Computed values

| Compound | Space group | Theory | Remark | Mixing enthalpy with respect to P-3m1 PdSe<sub>2</sub> and P-3m1 PdS<sub>2</sub> [meV atom⁻¹] |
|---|---|---|---|---|
| Pd2SeS3 | P-3m1 | r²SCAN+rVV10 | doubtful: it includes the strain energy of another functional's geometry | 1.154 |